formula & space group & functional & ρ [g/cm³] & average nearest-neighbor distance [angstrom] & lattice parameter a [angstrom] & cell parameter along the b axis [angstrom] & lattice parameter c [angstrom] & mean distance between the gallium site and the 12 closest atoms [angstrom] \\
\hline
Sc3GaO & Pmmm & r²SCAN & 4.363 & 2.345 & 3.297 & 4.211 & 6.047 & 3.097 \\